titanium(IV) oxide (TiO2) [Pnma], +1.5% shear deformation between [100] and [001]
functional: DFT (PBEsol)
lowest ω_opt(Γ) (< 0 if imaginary): 25.49 cm⁻¹